First-principles data

Within rev-vdW-DF2, Sc₃BiSe₄TeS (space group Cm, monoclinic) is found to have a formation energy of -1.29 eV/atom. Within DFT-PBEsol, a Fe-on-Ru substitution in BaRuO₃ (space group P6₃mc, hexagonal) (16.7% Fe) is found to have a spin polarisation near the Fermi level of -4.96 %, a net spin moment of the cell of 0.972 μB and a largest spin moment on one atom of 1.501 μB. Within DFT-r2SCAN, a Co-on-Ti substitution in ZrTiTe₄ (space group P2/m, monoclinic) (1 in 4) (remark: doubtful: it includes the strain energy of another functional's geometry) is found to have a substitution energy of 2.85 eV. Within DFT-PBEsol, the FePt₂ (001) surface (space group I4₁/amd, tetragonal) (17.2 Å film) is found to have a mean distance to the nearest neighbour of 2.673 Å, a distance between the film's outermost nuclei of 15.35 Å and a shortest distance between two atoms of 2.647 Å. Within DFT-r2SCAN, the KTiS₂ (112̄0) surface (space group R3m, rhombohedral) (7.1 Å film) is found to have an ionization potential of 2.16 eV. the Sr₅Se₄Te (100) surface (space group I4/m, tetragonal) (19.9 Å film) was studied in DFT-HSE06, where its mean distance to the nearest neighbour equals 3.077 Å, its distance between the film's outermost nuclei equals 19.03 Å and its shortest distance between two atoms equals 2.961 Å. the HfTi₂Se (010) surface (space group Cmcm, orthorhombic) (14.6 Å film) was studied in rev-vdW-DF2, where its density of states within about 0.2 eV of the Fermi level equals 1.014 states/eV per atom. Within DFT-r2SCAN, a neutral vacant S site (site 3 of 8) in Cd₃Hg₄ZnS₈ (space group Pm, monoclinic) (32-atom cell) is found to have a mean outward shift of the defect site's first shell of neighbours of -0.301 Å and a largest shift of a host atom of 0.761 Å.